Simulation summary

SevenNet-0 (machine-learned potential) run on Y₂Ni₂Cu₂ZnCd [Pm], 1 + 1 superlattice finished: enthalpy of formation = -0.27 eV/atom
v2-sregTM run on TiAg [Pmma] finished: calculated band gap Eg = 0.00 eV
PBEsol run on LuSe [P6₃/mmc] finished: enthalpy of formation = -1.64 eV/atom
MS-PBEl run on CeZrS₄ [P4/nmm], 2 + 2 superlattice finished: average volume per atom = 22.1 Å³/atom
LDA run on RbAgCdSe2 [I-4m2] (remark: doubtful: it includes the strain energy of another functional's geometry) finished: enthalpy of formation = -0.64 eV/atom
PET-OMAD-S (machine-learned potential) run on MgZn₃Hg₂TeSSe₄ [Cm], 2 + 2 superlattice finished: enthalpy of formation = -0.55 eV/atom
TM run on ZrTiSe₂S₂ [P2/m], 2 + 2 superlattice (remark: doubtful: it includes the strain energy of another functional's geometry) finished: enthalpy of formation = -1.40 eV/atom
r²SCAN+SOC run on NbW2Al [P4/mmm] finished: average volume per atom = 16.1 Å³/atom
PBEsol run on Pb₃S₂I₂ [C2/m] finished: average electron effective mass = 0.30 m0
PET-OMat-S (machine-learned potential) run on MnRuAs₄ [P2/m] finished: Hill-averaged shear modulus GH = 70.53 GPa, Hill Young's modulus EH = 180.2 GPa, νH = 0.278, longitudinal sound speed in the polycrystalline material = 5.478 km s⁻¹, vt (polycrystal) = 3.040 km s⁻¹, θD^el = 395.8 K
LDA run on Cu₃FeSe₄ [P-43m] finished: DOS within ~0.4 eV of EF = 0.473 states/eV per atom, DOS spin polarization near EF = 45.99 %, maximum local spin moment = 2.499 Bohr magnetons, MAE (positive for easy axis) = 0.000 meV/atom, MAE per unit volume (positive for easy-axis anisotropy) = 0.000 MJ/m³, orbital magnetic moment μL of the most magnetic species = 0.065 Bohr magnetons
r2SCAN run on Zr2Ta2FeCo [P422], 2 + 2 superlattice finished: average volume per atom = 16.8 Å³/atom
TPSS run on SrRhNiSb2 [P4/nmm] (remark: doubtful: it includes the strain energy of another functional's geometry) finished: enthalpy of formation = -0.61 eV/atom
rev-vdW-DF2 run on CdO [Fm-3m] finished: DOS within ~0.4 eV of EF = 0.306 states/eV per atom
HSE06 run on Sr₂SiGeO₆ [Pmma], 2 + 2 superlattice finished: lowest photon energy hν with α ≥ 10 μm⁻¹ = 6.723 eV, reflectance R at λ = 589 nm = 9.973 %, refractive index at 589 nm = 1.923, absorption index k at 589 nm = 0.000, refractive index at 193 nm = 2.070, absorption index k at 193 nm = 0.132
r2SCAN run on AgAu₂InBi₂ [P-4m2] finished: average volume per atom = 25.4 Å³/atom